VLi3S3Se in R3m; HSEsol; calculated E_g 2.9 eV
NiY2Si in Amm2, on the lattice of Y2IrSi; GGA-PBEsol (remark: without LO-TO splitting); top zone-centre optical mode 303 cm^-1
VTa2ZrSi2 in Cm; r²SCAN; E_form -0.5 eV per atom
TaFePtPd in I-4m2; PET-OMat-S (machine-learned potential); incompressibility 140 GPa
Ti2SnS6 in C2/m; DFT-LDA (remark: doubtful: it includes the strain energy of another functional's geometry); E_form -1.1 eV per atom
GaTiSi in Cmcm, +2.4% biaxial strain in the (001) plane; SevenNet-0 (machine-learned potential); wavenumber of the lowest-lying optical phonon at the Brillouin zone centre (negative if imaginary) 57.89 cm^-1
Li2O in Pnma, -2.4% biaxial strain in the (001) plane; r2SCAN+D3(BJ)-ATM; ε(0) 11; vs lab value: unstrained Li2O (Fm-3m): static permittivity = 8.1 (single crystal, 298 K)
AuNi7 in Fm-3m; OFR2; volume per atom 11 Å3/atom